Computed values

We ran DFT (PBEsol) on a neutral Rh vacancy in monoclinic LaYRh2Ge4 (lanthanum yttrium rhodium germanide) (space group C2/m) (supercell size: 32 atoms) and found that its N(E) within ~0.4 eV of EF is 0.441 states/eV per atom.

When a neutral Rh vacancy (site 1 of 3) in orthorhombic Sc6Rh5Ge (scandium rhodium germanide) (space group Immm) (supercell size: 24 atoms) is calculated with DFT (PBEsol), the N(E) within ~0.4 eV of EF is 0.521 states/eV per atom.

We ran r2SCAN meta-GGA on a Si substitutional on Ga in cubic intermetallic V6CrGa (space group Pm-3) (sublattice concentration 1/4) and found that its N(E) within ~0.4 eV of EF is 0.994 states/eV per atom.

We ran rMS-RPBEl on As substituting for Si in V2WSi2 (space group P4/mbm) (1 in 12) and found that its N(E) within ~0.4 eV of EF is 0.734 states/eV per atom.

When the neutral C self-interstitial in rhombohedral W4C3 (tungsten carbide) (space group R-3m) (supercell size: 28 atoms) is calculated with rev-vdW-DF2, the N(E) within ~0.4 eV of EF is 0.472 states/eV per atom.

When Pt substituting for Ag (next to 8 Ag, 2 Al and 2 In) in Ag6InAl (space group P4/mmm) (1 in 24) is calculated with OFR2, the N(E) within ~0.4 eV of EF is 0.325 states/eV per atom.

We ran r²SCAN-L on Ti6FeIn2 (space group P-62m) and found that its N(E) within ~0.4 eV of EF is 1.199 states/eV per atom.

We ran N12 on CaIn2SnBi2 (space group Pmc21) and found that its N(E) within ~0.4 eV of EF is 0.442 states/eV per atom.

When tetragonal intermetallic TaNbW4Mo2 (space group P-4m2) is calculated with r2SCAN meta-GGA, the N(E) within ~0.4 eV of EF is 0.417 states/eV per atom.

We ran r2SCAN meta-GGA on CaPd4In2 (space group I4/mcm) and found that its N(E) within ~0.4 eV of EF is 0.411 states/eV per atom.

We ran rev-vdW-DF2 on a neutral Sr vacancy in rhombohedral intermetallic Ba8Sr6Ir (space group R-3) (supercell size: 30 atoms) and found that its N(E) within ~0.4 eV of EF is 1.326 states/eV per atom.

We ran HSE06 hybrid DFT on tetragonal intermetallic Sc4RuAg3 (space group P4/mmm) and found that its N(E) within ~0.4 eV of EF is 0.539 states/eV per atom.

When a neutral Ca vacancy (3-fold site) in monoclinic intermetallic SrCa2Cu2 (space group Cc) (supercell size: 30 atoms) is calculated with vdW-DF2, the N(E) within ~0.4 eV of EF is 0.664 states/eV per atom.

We ran r²SCAN+SOC on a neutral Pt vacancy in PtGe2 (space group P-1) (36-atom cell) and found that its N(E) within ~0.4 eV of EF is 0.397 states/eV per atom.

When triclinic intermetallic Ni6AgCu (space group P-1) is calculated with N12, the N(E) within ~0.4 eV of EF is 1.388 states/eV per atom, the electron spin polarization in an energy window around EF is -47.10 % and the largest atomic spin magnetic moment is 0.463 μ_B.

We ran r2SCAN meta-GGA on Au8AgZn6 (space group R-3) and found that its N(E) within ~0.4 eV of EF is 0.265 states/eV per atom.

We ran r2SCAN meta-GGA on orthorhombic AuBiOS (space group Cmme) and found that its N(E) within ~0.4 eV of EF is 0.039 states/eV per atom.

When rhombohedral Pd3AuSn2Sb6 (palladium gold tin antimonide) (space group R-3) is calculated with r2SCAN meta-GGA, the N(E) within ~0.4 eV of EF is 0.421 states/eV per atom.

We ran DFT (PBEsol) on monoclinic Ca2HfBiO6 (calcium hafnium bismuth oxide) (space group C2/m) (remark: doubtful: the average over energy may be far from the value at the Fermi level itself, and can even change the other way) and found that its N(E) within ~0.4 eV of EF is 0.214 states/eV per atom.

We ran r²SCAN+rVV10+SOC on a Sn substitutional on In (site 2 of 2) in trigonal La9In3N2 (lanthanum indium nitride) (space group P-3m1) (sublattice concentration 1/6) and found that its N(E) within ~0.4 eV of EF is 0.832 states/eV per atom.

When cubic K2CoF6 (potassium cobalt fluoride) (space group Fm-3m) is calculated with WC, the N(E) within ~0.4 eV of EF is 0.473 states/eV per atom, the electron spin polarization in an energy window around EF is -95.21 % and the largest atomic spin magnetic moment is 0.789 μ_B.

We ran r²SCAN+D3(BJ) on Cu2IrBr6 (space group R-3) and found that its N(E) within ~0.4 eV of EF is 0.644 states/eV per atom, its electron spin polarization in an energy window around EF is -64.22 % and its largest atomic spin magnetic moment is 0.285 μ_B.

We ran DFT (PBEsol) on a Li substitutional on Au in rhombohedral Co2AuSi4 (cobalt gold silicide) (space group R-3m) (sublattice concentration 1/4) and found that its N(E) within ~0.4 eV of EF is 0.398 states/eV per atom.

We ran optB88-vdW on a Pb substitutional on Si in tetragonal dizirconium silicide (space group I4/mcm) (sublattice concentration 1/8) and found that its N(E) within ~0.4 eV of EF is 0.625 states/eV per atom.